Calculated properties

formula; case; theory; remark; smallest bonded Ir–Ir distance [Å]; longest Ir-Ir bond distance [Å]; Ir(surface)-As(adsorbate) bond distance [Å]
bare Ir(111); "surface Ir atom (bonded to 9 Ir, and to As of the adsorbate; 0.1 Å above the adsorbate-free surface's top heavy atom) beside intact adsorbed AsH3, coverage 0.98 per nm²"; r2SCAN+rVV10; at best metastable, as a reacted form is lower; 2.74; 2.75; 2.37